According to HSE06, ZrTiNi6 (Cmmm) has an average DOS within approximately ±0.4 eV of the Fermi level of 0.437 states/eV per atom, a highest Γ-point phonon frequency of the simulation cell of 257.1 cm-1 and an energy of mixing ΔE_mix (reference states: TiNi3 and ZrNi3, both in space group I4/mmm) of 14.27 meV/atom.
At the PET-OMat-S (machine-learned potential) level, TiVSn2O8 (Immm) shows a lowest zone-centre optic mode frequency (negative when imaginary) of 39.33 cm-1.
According to HSE06, tetragonal AgCuB2S4 (I-4) has a calculated energy band gap of 3.0 eV.
According to r2SCAN+SOC, Ti2ZrZn3 (P4/mmm) (on the lattice of Ti2NbZn3) has an average DOS within approximately ±0.2 eV of the Fermi level of 0.859 states/eV per atom.
According to B3LYP, Mg3Zn2O5 (I4/mmm) (+3.6% shear strain between [001] and [100]) has a calculated lowest direct bandgap of 5.201 eV.
At the r2SCAN+D3(BJ) level, triclinic TiTeSe2S2 (P-1) shows a mean atomic volume of 24 Å^3/atom.
According to PBEsol, Ti3Ir2Pd (P4/mmm) has a lowest zone-centre optic mode frequency (negative when imaginary) of 71.40 cm-1.
At the PBEsol level, BaCa2Bi2 (P-3m1) (remark: doubtful) shows a static k value of 16.